BeMg4SSe4 in R3m | HSE06 hybrid DFT | calculated E_gap: 3.6 eV